At the r2SCAN meta-GGA level, rhombohedral ZrTaC2 in R-3m shows an unscreened free-carrier plasma energy ħω_p of 6.23 eV, a smallest eigenvalue of the unscreened plasma frequency tensor of 6.08 eV, an energy of the lowest plasmon mode of 17.62 eV, a solar absorptance at zero transmittance of 45 %, a light transmittance τv of a 10 nm layer of 57 % and a hyperbolic spectral bandwidth Δ(ħω) of 0.00 eV.

At the r2SCAN meta-GGA level, tetragonal Nb5Mo4Pd in P4/mmm shows a heat of formation of -0.1 eV/atom.

According to r2SCAN meta-GGA, tetragonal ordered Hf1.5Ti0.5Cu in P4mm has an imaginary part of the interband dielectric function at 0.5 eV of 62, an imaginary part of the interband dielectric function at 0.75 eV of 46, an imaginary part of the interband dielectric function at 1 eV of 39, an imaginary part of the interband dielectric function at 1.25 eV of 33, an imaginary part of the interband dielectric function at 1.5 eV of 26 and an imaginary part of the interband dielectric function at 2 eV of 23.

At the r2SCAN meta-GGA level, hexagonal SrCu2Ga in P6_3/mmc shows a real part of the relative permittivity at 633 nm of -6.0 and an ε2 at 633 nm of 7.3.